transition-state theory on r2SCAN+rVV10 predicts that the reaction AsH3 → AsH2* + H* (with the H going to the surface's O, opening one of the surface's Si-O bonds) on methylated amorphous SiO2 (a model of SiOCH), with 2.8 Si-CH3 and 1.4 OH per nm² (1.45 nm² cell, gas at 10 Pa) (remark: this method missed its lab check on sticking probabilities; a lower path may exist; one patch of a glass that a learned potential made; the product can fall back, so it assumes a further step that takes 1 s; the slab may have a lower form; with estimated vibrations) has a log10(r_net / s⁻¹) per site at 150 °C, competing reactions neglected of -29.7, a log10(r_net / s⁻¹) per site at 250 °C, competing reactions neglected of -26.6, a log10(r_net / s⁻¹) per site at 350 °C, competing reactions neglected of -24.5 and a log10(r_net / s⁻¹) per site at 450 °C, competing reactions neglected of -22.9.